Simulation summary

Compound	Space group	System	Functional	Remark	Formation energy [eV]
hexagonal CNbSnV	P-6m2, No. 187	neutral niobium vacancy (Vac_Nb), 32-atom cell, chemical potentials of the pure elements	rev-vdW-DF2	doubtful: it includes the strain energy of another functional's geometry	2.87
orthorhombic Ga₂SiV₅	Fmmm, No. 69	neutral silicon vacancy (Vac_Si), 32-atom cell, chemical potentials of the pure elements	DFT-HSE06	doubtful: it includes the strain energy of another functional's geometry	4.79
orthorhombic Al₂Ni₅Zn	Cmmm, No. 65	neutral zinc vacancy (V_Zn), 32-atom cell, chemical potentials of the pure elements	DFT-HSE06	doubtful: it includes the strain energy of another functional's geometry	2.20
rhombohedral CoGe₄Pd	R-3m, No. 166	neutral palladium vacancy (V_Pd), 24-atom cell, chemical potentials of the pure elements	MACE-MPA-0 (machine-learned potential)	-	1.43
MgNbPt2	P4/mmm	neutral Nb-on-Mg antisite, 32-atom cell, from the pure elements	DFT-r2SCAN	-	1.62
monoclinic Ag₂Au₅Zn₅	C2/m, No. 12	neutral zinc antisite on the gold site (Zn_Au) (next to 2 Ag, 3 Au and 7 Zn), 36-atom cell, chemical potentials of the pure elements	DFT-r2SCAN	-	0.35
Cd4Hg3Te7	Imm2	neutral Cd vacancy (site 3 of 4), 28-atom cell, from the pure elements	DFT-PBEsol	-	2.50
orthorhombic AlInP₂	Aem2, No. 39	neutral aluminum self-interstitial (Alᵢ), 32-atom cell, chemical potentials of the pure elements	r2SCAN+rVV10	doubtful: it includes the strain energy of another functional's geometry	3.78